compound, symmetry, theory, result
NaCeRhH6, F-43m, r2SCAN, plasma frequency 2.14 eV; rms Fermi velocity 2.62 ×10⁵ m/s; resistivity times mean free path 29.0 ×10⁻¹⁶ Ω m²
Ti4NiZn3, P4/mmm, r2SCAN, plasma frequency 2.58 eV; rms Fermi velocity 3.16 ×10⁵ m/s; resistivity times mean free path 24.5 ×10⁻¹⁶ Ω m²; lowest plasma frequency 0.92 eV; highest plasma frequency 3.09 eV; resistivity times mean free path along best axis 17.3 ×10⁻¹⁶ Ω m²
Ca2CuSn3, Pmm2, r2SCAN, plasma frequency 3.14 eV; rms Fermi velocity 5.98 ×10⁵ m/s; resistivity times mean free path 31.0 ×10⁻¹⁶ Ω m²; lowest plasma frequency 2.83 eV; highest plasma frequency 3.47 eV; resistivity times mean free path along best axis 26.6 ×10⁻¹⁶ Ω m²
Cu₅VZn₄, "P4/mmm, No. 123", r2SCAN, plasma frequency 6.06 eV; rms Fermi velocity 8.15 ×10⁵ m/s; resistivity times mean free path 11.7 ×10⁻¹⁶ Ω m²; lowest plasma frequency 3.62 eV; highest plasma frequency 6.96 eV; resistivity times mean free path along best axis 8.97 ×10⁻¹⁶ Ω m²
AlLaPt, "P-62m, No. 189", r2SCAN, plasma frequency 2.93 eV; rms Fermi velocity 3.38 ×10⁵ m/s; resistivity times mean free path 21.8 ×10⁻¹⁶ Ω m²; lowest plasma frequency 2.64 eV; highest plasma frequency 3.45 eV; resistivity times mean free path along best axis 16.0 ×10⁻¹⁶ Ω m²
Al₆Gd₂PtSi₄, "R-3m, No. 166", r2SCAN, plasma frequency 3.75 eV; rms Fermi velocity 6.84 ×10⁵ m/s; resistivity times mean free path 25.1 ×10⁻¹⁶ Ω m²; lowest plasma frequency 1.81 eV; highest plasma frequency 4.42 eV; resistivity times mean free path along best axis 18.4 ×10⁻¹⁶ Ω m²
Ag₃Cu₂Zn₄, "C2/m, No. 12", r2SCAN, plasma frequency 7.51 eV; rms Fermi velocity 11.7 ×10⁵ m/s; resistivity times mean free path 10.6 ×10⁻¹⁶ Ω m²; lowest plasma frequency 6.65 eV; highest plasma frequency 8.00 eV; resistivity times mean free path along best axis 9.62 ×10⁻¹⁶ Ω m²
La2RhZn2, C2/m, r2SCAN, plasma frequency 3.03 eV; rms Fermi velocity 3.49 ×10⁵ m/s; resistivity times mean free path 19.9 ×10⁻¹⁶ Ω m²; lowest plasma frequency 2.64 eV; highest plasma frequency 3.29 eV; resistivity times mean free path along best axis 17.4 ×10⁻¹⁶ Ω m²